Computed values

Crystal, Space group, Case, Method, Remark, Result
LiScTe4 (001), "P2_1/c, monoclinic", 7.0 Å thick film, PBEsol, -, average nearest-neighbor distance 2.809 Å; height difference between the highest and lowest nuclei in the film 4.434 Å; minimum interatomic distance 2.728 Å
InS, P63/mmc, "sheet, 1 layer", r2SCAN, doubtful: it includes the strain energy of another functional's geometry, ΔE_f -0.70 eV per atom
HfReS2Se2, "P-6m2, hexagonal", "P atom occupying a Se lattice site (P_Se), at a (0001) biaxial strain of +2.4% (ordered structure's axes), site fraction 1/8", MACE-MPA-0 (machine-learned potential), doubtful: it includes the strain energy of another functional's geometry, substitution energy E_sub 1.72 eV
LaCo2Ge2, I4/mmm, "(100) surface, 6.0 Å film", r2SCAN, -, surface energy 1.65 J m-2
bismuth, -, "thin (11-20)-oriented layer, ~9 Å thick, outermost Bi replaced by In", HSE06, doubtful: this k-mesh is coarse for a metal, WF 4.05 eV
Zr2CN (11-20), "R-3m, rhombohedral", 4.9 Å thick film, PBEsol, -, N(E) within ~0.2 eV of E_F 0.443 states/eV per atom
face-centered cubic hafnium, -, "neutral C in an interstitial position (C_i), supercell of 27 atoms", PBE, -, largest displacement magnitude among host-lattice atoms 0.050 Å
Si3C, P3m1, "neutral Si vacancy (site 1 of 9), 36-atom cell", WC, -, N(E) within ~0.4 eV of E_F 0.169 states/eV per atom
anti-CdI2-type Ti2O, P-3m1, "(10-10) surface, 5.2 Å film", PBE, -, average nearest-neighbor distance 2.027 Å; height difference between the highest and lowest nuclei in the film 3.738 Å; minimum interatomic distance 1.981 Å
MoNi4, "I4/m, tetragonal", -, PET-OMat-S (machine-learned potential), -, ΔE_f -0.10 eV per atom
CaZn5, "P6/mmm, hexagonal", -, PBE, doubtful, N(E) within ~0.4 eV of E_F 0.340 states/eV per atom
Li4Nb3Mn3Te2O16, Cm, -, PBEsol, not the ground state, maximum local spin moment 4.379 μ_B
ordered Sn0.5Ge0.5S2, "I4_1/a, tetragonal", "nanosheet, 1-layer", rev-vdW-DF2, doubtful, harmonic mean of the directional hole effective masses 0.755 m_e
BGSe, "Pc, monoclinic", "neutral Li in an interstitial position (Li_i), 24-atom cell, μ_i = μ_i(pure element)", PBEsol+D3, doubtful: it includes the strain energy of another functional's geometry, formation energy -0.95 eV
ZrTi2N3 (10-10), "P-3m1, trigonal", 5.3 Å thick film, WC, -, WF 4.07 eV
Al4P3Sb, Cm, "neutral Al vacancy (site 4 of 4), 32-atom cell, from the pure elements", LDA, doubtful: it includes the strain energy of another functional's geometry, formation energy 4.69 eV
Sr4ZrTiMn2O12, "I4/mmm, tetragonal", -, LDA, not the ground state, ΔE_f -3.11 eV per atom
C15 SrPd2, -, "neutral N in an interstitial position (N_i), 24-atom supercell, Pd-rich conditions", PET-MAD-S 1.6 (machine-learned potential), -, formation energy 1.18 eV
CoP, Pnma, "(001) surface, 13.7 Å film", PBE, doubtful: it includes the strain energy of another functional's geometry, surface energy 1.72 J m-2
PdAg2 (100), "C2/m, monoclinic", 12.7 Å thick film, PBE, -, WF 4.43 eV
Mg2AsI, "P3m1, trigonal", "neutral vacancy on the I sublattice (V_I), -0.75% biaxial epitaxial strain on (0001) (ordered-phase indexing), 36-atom simulation cell", PBEsol, -, average displacement of first-nearest-neighbor atoms away from the defect site -0.630 Å; largest displacement magnitude among host-lattice atoms 0.665 Å
PtO, P42/mmc, "Au substituting for Pt, 1 in 16", r2SCAN, -, calculated HOMO-LUMO gap 0.000 eV
Ti4Ta2MoWSi8, "Amm2, orthorhombic", -, r2SCAN, -, calculated bandgap energy 0.00 eV
ordered Si2.5Ge0.5N4, "Pm, monoclinic", "neutral vacancy on the N sublattice (V_N) (site 7 of 8), supercell of 42 atoms", LDA, "doubtful: the moment doesn't fit the electron count, so bands are partly filled on this k-mesh", total magnetization of the cell 0.555 μ_B; maximum local spin moment 0.192 μ_B
TaSnS2Se2, "Pm, monoclinic", "nanosheet, 2L", r2SCAN+rVV10, -, calculated bandgap energy 0.00 eV
SiTiN2, "R-3m, rhombohedral", -, MS2, doubtful: it includes the strain energy of another functional's geometry, ΔE_f -0.95 eV per atom
thallium(I) oxide, "R-3m, rhombohedral", "nanosheet, 4L", r2SCAN+rVV10, doubtful, harmonic mean of the directional hole effective masses 0.263 m_e
ordered TiGe0.5Si1.5, "C222_1, orthorhombic", -, RPBE, -, N(E) within ~0.4 eV of E_F 0.349 states/eV per atom
TiPdSi2 (010), "P2_1/m, monoclinic", 3.5 Å thick film, r2SCAN, -, surface energy 1.40 J m-2
ordered W0.25Mo0.75Te2, "Imm2, orthorhombic", "neutral vacancy on the Mo sublattice (V_Mo) (site 1 of 2), supercell of 24 atoms", rev-vdW-DF2, -, average displacement of first-nearest-neighbor atoms away from the defect site -0.070 Å; largest displacement magnitude among host-lattice atoms 0.087 Å
alpha-molybdenum disilicide (001), "I4/mmm, tetragonal", 11.7 Å thick film, PBEsol, -, surface energy 2.63 J m-2
beta-LiPb, Pm-3m, "(110) surface, 14.9 Å film", PBE, -, N(E) within ~0.2 eV of E_F 0.424 states/eV per atom